{"formula": "FeNi5", "sg": "Cmmm", "xc": "r2SCAN", "plasma frequency [eV]": 6.47, "rms Fermi velocity [×10⁵ m/s]": 5.40, "resistivity times mean free path [×10⁻¹⁶ Ω m²]": 8.27, "lowest plasma frequency [eV]": 6.40, "highest plasma frequency [eV]": 6.61, "resistivity times mean free path along best axis [×10⁻¹⁶ Ω m²]": 7.24}